First-principles data

- open-framework silicon (Si24), (001) surface plane, 6.4 Å film, hydrogen-capped: r2SCAN electron affinity 3.7 eV